1. low-density amorphous InGaZnO4 (4.75 g/cm³), O atom (bonded to 1 In, 1 Ga and 2 Zn; 3.38 Å from the defect) at an O vacancy (charge +2; the missing O was bonded to 1 Ga and 2 Zn; nearest metals Ga at 2.5 Å, Zn at 2.8 Å, Zn at 2.9 Å, In at 3.0 Å and Ga at 3.7 Å): HSE06 on r2SCAN geometries (remark: such values missed their lab check; a learned potential made the glass) ¹⁷O quadrupolar coupling constant C_Q 2.04 MHz